Ba$_2$TiTaO$_6$ (P4/mmm, tetragonal)
functional: PBE
net moment: 0.02 μB/atom